Calculated properties

Q: What does HISS give for defect complex of an oxygen vacancy and an added sulfur atom near the a-Al₂O₃/a-SiO₂ heterointerface (0.6 Å into the amorphous Al2O3 from interface 1) (remark: one site in one model; includes a wider rearrangement of the stack; its depth differs with its charge; the same calculation in HSE06 missed its lab check)?
A: The transition level above valence band of amorphous Al2O3 (+2/0) is 2.05 eV.